formula & space group & functional & remark & formation energy [eV/atom] \\
\hline
YSc2Pd3 & P4/mmm, tetragonal & HSE06 & doubtful: it includes the strain energy of another functional's geometry & -1.03 \\